Within ωB97M-V/SMD//B3LYP-D4, the aqueous cleavage of the Si-O bond of SiF3-OAl(OH)2(H2O) (a cluster model of a silicate of Al) by acid hydrolysis with H3O⁺ (3 further explicit waters, etchant at 1 mol/L, associative path) (remark: this method missed its lab check; includes the metal's uptake of water; the metal may hold too few waters; forms with a further bridge, which can be much lower, were left out) is found to have a ΔGRC relative to isolated reactants (T = 25 °C) of -27.7 kJ mol⁻¹, a ΔG_TS1 referenced to the separate reactants (Si–O bond making and H transfer, T = 25 °C) of -7.5 kJ mol⁻¹, a ΔG for forming the first intermediate, an adduct, from the separate reactants at 25 °C of -23.8 kJ mol⁻¹, a ΔG‡ of TS2 (2 H transfers) measured from the separated reactants at 25 °C of 8.7 kJ mol⁻¹, a relative Gibbs energy of the adduct INT2 (25 °C, separated reactants as zero) of -13.1 kJ mol⁻¹ and a Gibbs free energy of TS3 (Si-O bond cleavage and H transfer) relative to the separated reactants at 25 °C of 14.0 kJ mol⁻¹. Within hybrid DFT (HSE06), a Ge-on-P substitution in cubic InP (#216) (charge 0, spin 1/2, about C1 symmetry, nucleus: In with 3 P at 2.54 to 2.57 Å and 1 Ge at 2.70 Å, 2.7 Å from the atom with the most spin) (remark: sensitive to the k-mesh) is found to have a spin-up minus spin-down electron count in the atom's Voronoi cell of 0.113 electrons, a Ns↑ − Ns↓ in the atom's PAW sphere of 0.007 electrons, a p-projected spin magnetization within the atom's PAW sphere of 0.115 electrons and an integrated d spin density inside the atomic PAW sphere of 0.019 electrons. The etch step Cl2(g) → Cl (on the site's neighbour Si) + Cl (on the site's own Si), with the surface's Si-Si parted (the first reaction of Cl2 near the Si-Si back bond of (*Si)(*SiH)2SiH) on Si(110):H (1 H per top Si) (1.25 nm² cell) was studied in transition-state theory on RPBE//r2SCAN+rVV10 (remark: r2SCAN+rVV10 missed its lab check on barriers; another bond may react more easily), where its base-10 logarithm of the reaction rate in s⁻¹ per unoccupied site, starting from the gaseous reactant at 1 Torr and 25 °C equals -9.4, its base-10 logarithm of the reaction rate in s⁻¹ per unoccupied site, starting from the gaseous reactant at 1 Torr and 250 °C equals -4.1 and its base-10 logarithm of the reaction rate in s⁻¹ per unoccupied site, starting from the gaseous reactant at 1 Torr and 600 °C equals -1.2. An In atom (bonded to 5 O; to 6 O without the defect; 2.82 Å from the defect) at interstitial H (charge +1; as a hydroxyl; nearest metals Zn at 2.5 Å, In at 2.8 Å, In at 2.9 Å, In at 3.0 Å and In at 3.0 Å) in amorphous oxide with a metal composition of In:Ga:Zn = 10:1:1 was studied in LAK on r2SCAN geometries (remark: such values missed their lab check, which had only other elements; a learned potential made the glass; the structure isn't a minimum in HSE06; includes a lasting rearrangement of the glass), where its ¹¹⁵In nuclear quadrupole coupling constant (C_Q) equals 266 MHz.